transition-state theory on HSE06-D3(BJ)//r2SCAN+rVV10 predicts that MoO2Cl2 adsorbed on a full inhibitor layer of (dimethylamino)trimethylsilane (bound by SiMe3(NMe2) + H* → SiC3H9* + C2H7N; 0.7 per nm²) on SiOCH model surface of methylated a-SiO2 (2.8 Si-CH3/nm², 1.4 OH/nm²) (1.45 nm² supercell) (remark: not checked against measurements; one patch of a glass that a learned potential made; the slab may have a lower form; with estimated vibrations) has a log10[k_des,mol (s⁻¹)] at 250 °C of 11.5 and a log10[k_des,mol (s⁻¹)] at 400 °C of 12.6.